Within r²SCAN+rVV10, triclinic (UO₂)₂(C₂O₄)(OH)₂·2H₂O (P1̄, No. 2) is found to have a stiffness matrix element C44 of 14.3 GPa, a stiffness matrix element C55 of 41.5 GPa, a stiffness matrix element C66 of 12.3 GPa, a stiffness matrix element C14 of 1.1 GPa, a stiffness matrix element C15 of -7.5 GPa and a stiffness matrix element C16 of -6.3 GPa.
Within r²SCAN, trigonal Ag₃Zn₄Ga₂ (P3m1, No. 156) is found to have a crystallographic density Dx of 8.29 g/cc.